Calculated properties

Hf4GeC2 (space group Cmcm); r2SCAN; bulk modulus K: 183 GPa
cubic ordered Cd0.875Zn0.125Te (space group F-43m), Sn-for-Te substitution (SnTe); r2SCAN+rVV10, against HSE06's band edges; defect donor level below the conduction band edge: 1.17 eV
AuIn3O6 (space group P-1); r2SCAN; mean atomic volume: 12.4 Å³/atom
triclinic Bi8MoAs7S24 (space group P1); HSE06; calculated energy gap: 1.58 eV
tetragonal Li2LaCu9 (space group P4/mbm); r2SCAN; magnetic moment: 0.00 μ_B/atom
K3VSe4 (space group I-42m); r2SCAN; ρ_calc: 2.53 g/cc; formation energy ΔE_cp relative to the most competing phases: 139 meV per atom; cohesive energy E_c: 3.29 eV per atom
orthorhombic Ga4TiO8 (space group Cmce), no spin; r2SCAN; mean atomic volume: 10.7 Å³/atom
orthorhombic Ba2BiFeS5 (space group Pnma); r2SCAN+rVV10; formation energy from the elements: -1.45 eV per atom